Computed values

Within GGA-PBEsol, the ordered Ta$_{0.5}$Nb$_{0.5}$As$_{0.5}$P$_{0.5}$ (1 0 0) surface (Imm2) (10.1 Å thick film) is found to have a work function of 4.75 eV.

the wurtzite aluminum arsenide (10$\bar{1}$0) surface (3.5 Å thick film) was studied in PBE+D3(BJ), where its ionization potential equals 5.52 eV. Measurements on AlAs (F-43m) find an ionisation energy of 6 eV.

the CoFe (0 1 0) surface (Cmme) (6.0 Å thick film) was studied in revPBE, where its net magnetic moment equals 2.26 μB per atom.

Within GGA-PBE, FeNi$_{2}$Zn (Pmmm) (remark: doubtful: it includes the strain energy of another functional's geometry) is found to have a formation energy of -0.14 eV per atom.

Sn substituting for Ge in ThGeTe (I4/mmm) (25% Sn) was studied in r²SCAN (remark: doubtful), where its density of states within about 0.4 eV of the Fermi level equals 0.204 states/eV per atom.

Within GGA-PBEsol, the (110) surface of LiI (Fm-3m) (8.5 Å film) is found to have an electron affinity of 2.13 eV. Experiment gives LiI (Fm-3m) an electron affinity of 1.4 eV.

ordered In$_{0.5}$Al$_{0.5}$N (P3m1) was studied in PBEsol+D3(BJ)+SOC, where its calculated band gap equals 0.91 eV. In experiments on In0.5Al0.5N (alloy, wurtzite, P63mc), the optical gap is 2.56 eV (film, sputtered on sapphire, degenerate n-type 10^20-10^21 cm-3, Burstein-Moss shifted).

Within GGA-PBEsol, GaAlNP (P3m1) is found to have a volume of 15.4 Å³ per atom.

Within GGA-PBEsol, the FePdNi$_{2}$ (1 0 0) surface (I4/mmm) (5.4 Å thick film) is found to have a work function of 4.79 eV.

Within r²SCAN, the (11-20) surface of Ti3NbAl2C2 (P3m1) (7.7 Å film) (remark: doubtful: it includes the strain energy of another functional's geometry) is found to have a surface energy of 2.62 J/m².

Within MACE-MPA-0 (machine-learned potential), PbLa$_{2}$O$_{4}$ (Cmcm) is found to have a highest zone-centre vibration of the computed cell of 472.6 cm⁻¹.

WRuN (P4/nmm) was studied in vdW-DF-C09, where its density of states within about 0.2 eV of the Fermi level equals 0.718 states/eV per atom.

Within r²SCAN, CuGaAl (F-43m) is found to have a lattice constant a of 5.719 Å.

An atomically thin sheet of ordered AlTe$_{0.5}$Se$_{0.5}$ was studied in HSE06@PBE, where its calculated band gap equals 2.49 eV.

Within r2SCAN+rVV10, B substituting for C in a sheet of C (5.56% B) (remark: doubtful: the moment doesn't fit the electron count, so bands are partly filled on this k-mesh) is found to have a net spin moment of the cell of 0.556 μB and a largest spin moment on one atom of 0.059 μB.

Within PBE+D3(BJ), an atomically thin sheet of HfPt$_{3}$Se$_{8}$ (P2/m) (1 monolayer) is found to have a calculated band gap of 0.64 eV.

A (001)-oriented slab of tricobalt tetraselenide (Co$_{3}$Se$_{4}$) (ca. 11 Å thick) was studied in DFT-LDA (remark: doubtful), where its largest spin moment on one atom equals 0.001 μB.

the TiCu$_{2}$ (0 0 1) surface (Cmcm) (4.4 Å thick film) was studied in GGA-PBEsol, where its density of states within about 0.2 eV of the Fermi level equals 0.801 states/eV per atom.

Within GGA-PBE, a sheet of HfVS4 (P2/m) (2 layers) is found to have a work function of 5.88 eV.

Within GGA-PBEsol, ZrTiCoSi2 (I-4m2) is found to have a volume of 15.0 Å³ per atom.

the ordered ZnS$_{0.5}$Se$_{0.5}$ (0 1 0) surface (Cm) (3.9 Å thick film) was studied in PET-OMAD-S (machine-learned potential), where its surface energy equals 0.36 J/m².

B substituting for Si (site 2 of 2) in Sn2Si3Ge5 (I-4m2) (1 in 9) was studied in DFT-LDA (remark: doubtful: it includes the strain energy of another functional's geometry), where its substitution energy equals 0.97 eV.

Na$_{2}$MgCl$_{4}$ (Pbam) was studied in DFT-LDA, where its calculated band gap equals 4.69 eV.

the ordered Ge$_{0.5}$Si$_{0.5}$O$_{2}$ (0 0 1) surface (P2$_{1}$) (14.3 Å thick film) was studied in GGA-PBE, where its calculated band gap equals 2.61 eV.

the Co$_{2}$NiSi$_{6}$ (1 0 0) surface (Immm) (5.7 Å thick film) was studied in vdW-DF-cx, where its density of states within about 0.2 eV of the Fermi level equals 0.489 states/eV per atom.

ordered HfSi$_{0.5}$Ge$_{0.5}$O$_{4}$ (Immm) was studied in SevenNet-l3i5 (machine-learned potential), where its formation energy equals -2.72 eV per atom.

A (1 1 0) slab of copper (Cu) (7.6 Å thick film) was studied in GGA-PBEsol, where its work function equals 4.56 eV. When it is measured, the work function is 4.45 eV (fcc, (110) face).

Within AM05, a neutral W vacancy ($\mathrm{V_{W}}$) in WSiC$_{2}$ (P6$_{3}$mc) (32-atom host supercell) is found to have a density of states within about 0.4 eV of the Fermi level of 0.358 states/eV per atom.

Within r²SCAN, N-site O ($\mathrm{O_{N}}$) (next to 3 Ga and 3 Sc) in ordered Sc$_{0.75}$Ga$_{0.25}$N (R$\bar{3}$m) (1/16 substitution) is found to have a calculated widest gap near the Fermi level of 0.954 eV and a calculated gap between filled and empty levels of 0.000 eV.

the InAuPdSn (11$\bar{2}$0) surface (P3m1) (6.3 Å thick film) was studied in PET-MAD-S 1.6 (machine-learned potential), where its surface energy equals 0.91 J/m².

Within r²SCAN, Ni$_{2}$Pt$_{4}$Si$_{3}$ (Amm2) is found to have a density of states within about 0.4 eV of the Fermi level of 0.260 states/eV per atom.

A neutral Na vacancy (site 7 of 7) in Na7Al3O8 (P-1) (36-atom cell, from the pure elements) was studied in r²SCAN, where its formation energy equals 3.72 eV.